Simulation summary

Compound; Symmetry; Case; Functional; Result
delta-MoN; No. 186; +2% uniaxial strain along [0001], other dimensions held; PBE; "density of states N(E) averaged over approximately EF ± 0.4 eV 0.431 states/eV per atom; uniaxial stress (tension positive) 13.79 GPa"
Na3Cr3GeO8; No. 10; +2% uniaxial strain along [010]; PBEsol; "hole conductivity effective mass (directional harmonic mean) 2.970 m0; max. atomic spin moment ms 2.731 Bohr magnetons; E_strain 3.453 meV per atom; uniaxial stress (tension positive) 5.416 GPa"